Calculated properties

At the DFT-r2SCAN level, CaHgBr2 in R-3m shows an electron effective mass m* of 0.57 m₀.

According to mTASK, ordered Zn0.5Cd0.5At2 in P2221, no. 17 (2/2 superlattice) has an electron effective mass m* of 0.41 m₀.